{"compound": "clean Cu(111) surface after addition of 6.1 I/nm²", "system": "recoil ejection of I from the surface, PKA: outermost I with 3 I–Cu bonds to the surface, direction: outward normal, cell: 0.66 nm², temperature: 0 K", "method": "DFT-r2SCAN", "mean I–Cu anchoring bond length, pre-kick [Å]": 2.66, "net atomic charge from Bader analysis of the I atom about to be kicked [e]": -0.28, "pre-recoil average Bader net charge of the copper atoms bonded to it [e]": 0.08}